First-principles data

## gas-phase reaction Sc(OMe)3 + NH3 → Sc(NH2)(OMe)2 + MeOH
ωB97M(2)//PBE0-D3(BJ) results
remark: not checked against measurements
ΔH_298K for the reaction: 75.4 kJ/mol

## the gas-phase ligand exchange YCl3 + Al(CH3)3 → Y(CH3)Cl2 + Al(CH3)2Cl
PW6B95-D3(BJ)//ωB97X-D3(BJ) results
remark: not checked against measurements
298 K reaction enthalpy: 64.5 kJ/mol

## the gas-phase addition MoO2Cl2 + Si2H6 → MoO(SiH3O)(SiH3)Cl2
PBE0-D3(BJ)//ωB97X-D3(BJ) results
remark: not checked against measurements
298 K reaction enthalpy: -54.5 kJ/mol

## gas-phase reaction cyclo[C(CCH)CHCHCHCHCH] → cyclo[C(CCH)CHCCHCHCH] + H
CCSD(T)//PBE0-D3(BJ) results
ΔH_298K of reaction: 471.7 kJ/mol

## gas-phase reaction CH3C(O)CHCO → CH3C(CH)O + CO
ωB97M-V//PBE0-D3(BJ) results
remark: not checked against measurements; a ground state's spin is unsure
ΔH_298K of reaction: 319.1 kJ/mol

## gas-phase reaction MoO3 → MoO2 + O
rev-vdW-DF2//PBE0-D3(BJ) results
remark: not checked against measurements
ΔH_298K of reaction: 638.9 kJ/mol

## gas-phase reaction CuCl + HI → CuI + HCl
PBE0-D3(BJ)//ωB97X-D3(BJ) results
remark: the same calculation in ωB97M-V missed its lab check on transition metals' reaction enthalpies
298 K reaction enthalpy: -45.7 kJ/mol

## gas-phase reaction Hf(CH3O)(MeCp)2(CH3) → Hf(HCHO)(MeCp)2 + CH4
r2SCAN-D4//PBE0-D3(BJ) results
remark: not checked against measurements
ΔH_298K of reaction: 96.3 kJ/mol